1. Si diffusion along the Σ3 (110) twist grain boundary in bcc W: r2SCAN meta-GGA (remark: this method missed its lab check) ΔE for moving the solute from its most stable bulk W site to the segregation site (negative = downhill) -0.34 eV